First-principles data

crystal & symmetry & case & theory & remark & result \\
\hline
AlNbO4 & P2/c & (001) surface, 9.7 Å film & r²SCAN & - & surface energy 1.54 J/m2 \\
Al6CrHf & P4/mmm, #123 & - & PBEsol+DMFT & - & maximum long-time d-shell magnetic moment in the paramagnetic phase 1.985 μ_B; highest instantaneous on-site magnetic moment of the d electrons 2.693 μ_B \\
GaInN2Sc4 & P-6m2, #187 & Ga_N⁰ defect, 32-atom cell, from the pure elements & BEEF-vdW & doubtful: it includes the strain energy of another functional's geometry & formation energy 6.65 eV \\
V2Ti2O7 & P-1 & - & GGA-PBEsol & - & lowest zone-centre optic mode frequency (negative when imaginary) 76.28 cm^-1 \\
Cu3Ni & P4/mmm, #123 & O_i⁰ defect, 32-atom cell & PBEsol+DMFT & - & maximum long-time d-shell magnetic moment in the paramagnetic phase 0.226 μ_B; highest instantaneous on-site magnetic moment of the d electrons 0.985 μ_B \\
BiCu7O12 & Im-3, #204 & V_Cu⁰ defect (6-fold site), 40-atom cell & HSE06 & - & DOS near EF (about ±0.4 eV) 0.176 states/eV per atom \\
As2Ga4InP3 & I-4m2, #119 & P_i⁰ defect, 30-atom cell & HSE06 & - & calculated largest gap near EF 0.848 eV; calculated E_gap (HOMO-LUMO) 0.000 eV \\
PtNi8 & I4/mmm & (100) surface, 3.7 Å film & HSEsol & doubtful: it includes the strain energy of another functional's geometry & surface energy 1.80 J/m2 \\
AlCoTi & Cmcm, #63 & (0 0 1) slab, 10.0 Å film & LDA & doubtful: it includes the strain energy of another functional's geometry & surface energy 2.25 J/m2 \\
C3HfTi5 & C2/m, #12 & - & HSE06 & - & DOS near EF (about ±0.4 eV) 0.431 states/eV per atom \\
Sc3Ru2Al & P4/mmm & - & r2SCAN+SOC & - & formation enthalpy -0.64 eV per atom \\
HfZrCS & P-6m2 & N substituting for C, 1 in 8 & vdW-DF-cx & doubtful: it includes the strain energy of another functional's geometry & ΔE_sub -1.65 eV \\
chalcopyrite-type CuN2P & - & Mo_P defect, 6.25% Mo & r²SCAN & doubtful: differences from other cells or methods may come from unequal k-meshes, smearings or other settings & maximum site-projected spin moment 0.578 μ_B \\
orthorhombic Ba2O4Si & - & Rb_Ba defect (7-fold site), 1 in 8 & HLE17 & - & net spin magnetic moment per cell 1.004 μ_B; maximum site-projected spin moment 0.254 μ_B \\
In2Ga3As3Sb2 & Cm & Te substituting for As (site 1 of 3), 1 in 9 & optB88-vdW & doubtful: it includes the strain energy of another functional's geometry & ΔE_sub 0.02 eV \\
Co2La2Mg & Immm, #71 & (0 1 0) slab, 11.4 Å film & r²SCAN & - & mean distance to the closest neighbouring atom 2.499 angstrom; film thickness (nucleus to nucleus) 9.416 angstrom; smallest interatomic separation 2.190 angstrom \\
MgNi2P2 & I4/mmm & Fe substituting for Ni, 1 in 10 & r²SCAN & - & lattice parameter a 3.814 angstrom; c-axis lattice parameter 8.980 angstrom; mean dopant-site bond length (CN = 4) 2.189 angstrom; ΔV_atom/V_atom -0.336 % \\
Al2Cu2SSe2Te & P1, #1 & - & HSE12 & - & calculated electronic band gap 2.52 eV \\
GeSi15 & R3 & neutral Si vacancy (site 1 of 7), 32-atom cell & v2-sregTM & - & DOS near EF (about ±0.4 eV) 0.178 states/eV per atom \\
anatase-type ZrO2 & I41/amd & (110) surface, 4.2 Å film & r²SCAN & - & mean distance to the closest neighbouring atom 1.973 angstrom; film thickness (nucleus to nucleus) 2.930 angstrom; smallest interatomic separation 1.936 angstrom \\
Rh4Sc4Y5 & I4/m, #87 & - & HSE06 & - & calculated electronic band gap 0.00 eV \\
CsBiSTe & R3m & - & MACE-MPA-0 (machine-learned potential) & - & volume per atom 36.6 Å^3/atom \\
GeTe2 & I-42d, #122 & - & GGA-PBEsol & - & lattice parameter a 5.842 angstrom; c-axis lattice parameter 11.20 angstrom \\
In5Ga3P4As4 & R3m & neutral P vacancy (site 2 of 4), 48-atom cell & r2SCAN+D3(BJ) & - & calculated E_gap (HOMO-LUMO) 0.000 eV \\